First-principles data

Crystal & Case & Theory & Remark & Incorporation energy ΔE (exothermic negative) [eV] \\
\hline
clean GaSb(110) & reaction Si (adatom) + Ga (top layer) → Si (top layer) + Ga (adatom) (incorporation of an adatom), 1.58 nm² cell & RPBE//r²SCAN+rVV10 & not checked against measurements & -0.81 \\